rhenium diffusing through bulk iridium by r2SCAN (remark: this method missed its lab check; not relaxed in its magnetic state) => relative energy of the substitutional Re–vacancy pair on Ir sites, referenced to the most stable Re state there 1.61 eV